At the HSE12 level, Tl$_2$VSCl$_5$ (space group I4mm) (+2% (001) biaxial strain) shows a calculated direct band gap of 2.507 eV.